second transition state in the aqueous cleavage of the Zr-N bond of ZrF3-NH2 (a cluster model of the oxidised surface of a nitride of Zr) by HF, 3 further explicit waters, etchant at 1 mol/L, a path on which the metal first binds the new group; at this point: Zr-N breaks by ωB97M-V/SMD//B3LYP-D4 → Zr-N Wiberg bond order (bond to the leaving group) 0.10, intrinsic atomic orbital charge on the central Zr 1.89 e, intrinsic atomic orbital charge on the leaving N -0.85 e